Calculated properties

compound; case; method; result
monoclinic HfO2(-111), bare; reaction SiMe3(NHSiMe3) → SiMe3* + NHSiMe3* (dissociative adsorption), A_cell = 1.31 nm²; r²SCAN+rVV10; "saddle-point distance R(Si···O) of the bond formed in the reaction 1.82 Å; saddle-point distance R(N···Hf) of the bond formed in the reaction 2.22 Å; saddle-point distance R(Si···N) of the bond broken in the reaction 2.04 Å"
α-cristobalite SiO2(101) with 4.9 single silanols per nm²; "reaction O-SiI3* + H2O → O-SiI2(OH)* + HI (co-reactant's ligand exchange; following O-H* + SiI4 → O-SiI3* + HI; the grafted Si is bonded to one O of the surface), 1.63 nm² cell"; r²SCAN+rVV10; "saddle-point distance R(Si···O) of the bond formed in the reaction 1.75 Å; saddle-point distance R(H···O) of the bond formed in the reaction 1.32 Å; saddle-point distance R(H···I) of the bond formed in the reaction 2.27 Å; transition-state O-H bond length, shorter of the two bonds broken 1.01 Å; transition-state O-H bond length, longer of the two bonds broken 1.11 Å; saddle-point distance R(Si···I) of the bond broken in the reaction 3.26 Å"